According to r2SCAN ΔSCF on r2SCAN+rVV10 geometries, a surface Cu atom (bonded to 9 Cu, and to F of the adsorbate; level with the adsorbate-free surface's top heavy atom; one of 3 alike) beside reacted FNO (split into F (on Cu) and NO (on Cu)) on bare Cu(111) (coverage 1.14 per nm²) (remark: its lab check passed, but had no case like this; other products may be lower) has a Cu 2p3/2 core-electron binding energy (CEBE) from EF on a scale anchored to one measured line of 932.36 eV, a Cu 2p3/2 relative binding energy (substrate line set to zero) of -0.45 eV, a Cu 2p3/2 CLS in the initial-state approximation, relative to the substrate peak of -0.51 eV and a ΔBE_final(Cu 2p3/2) vs. substrate peak of 0.06 eV.